## RbTaI6 (R-3m)
HSE06 results
me*: 1.61 m0

## C14H8Te2 (P2_1/c)
LDA results
me*: 1.80 m0

## HfZrO4 (Cmmm), +0.75% shear strain between [100] and [001]
HSE06 results
remark: doubtful
me*: 0.84 m0

## spinel ZnGa2O4, -0.8% uniaxial strain along [001]
HSE06 results
me*: 0.27 m0

## Al2TiO5 (Pnnm), at 20 GPa
MS2 results
me*: 1.93 m0

## C3H3BrO2 (Cmc21), at 2 GPa
rVV10 results
remark: doubtful
me*: 2.54 m0

## Ag2ZnSiO4 (C2/m)
PBEsol results
me*: 0.38 m0

## PbSrPBr (R3m), +1.5% uniaxial strain along [1-100]
mBEEF results
me*: 0.31 m0